Task: estimate the PBEsol+SOC result for Cs$_2$LiMoF$_6$ (Fm-3m, cubic).
Answer: maximum local spin moment 2.500 Bohr magnetons and largest orbital moment magnitude on any atom 0.078 Bohr magnetons